Computed values

rock-salt SnSe(001), 14.9 Å thick | DFT (PBEsol) | mean NN distance: 2.840 angstrom | slab thickness d between the centres of the outermost atoms: 11.73 angstrom | minimum nearest-neighbour distance: 2.798 angstrom
In3Ti9O2 (P-3m1), neutral oxygen monovacancy (V_O), 28-atom supercell | PBEsol+DMFT | maximum long-time d-shell magnetic moment in the paramagnetic phase: 0.354 Bohr magnetons | maximum instantaneous local moment of a d shell: 1.694 Bohr magnetons
BiMoO4(010) (Pnc2), 8.1 Å thick | optB86b-vdW | EA: 4.42 eV
CdRh2O4 (Fd-3m) | PBEsol+DMFT | maximum long-time d-shell magnetic moment in the paramagnetic phase: 0.000 Bohr magnetons | maximum instantaneous local moment of a d shell: 0.986 Bohr magnetons